Simulation summary

| Crystal | Space group | System | Method | Result |
|---|---|---|---|---|
| ZrS | P4/nmm, #129 | Pb-on-Zr substitution, substituted fraction x = 1/16 | HSE06 | substitutional energy 3.5 eV |
| SrS3 | P-421m | (100) surface, 16.6 Å film | GW (G0W0 from r2SCAN) | calculated minimum direct energy gap 3.216 eV |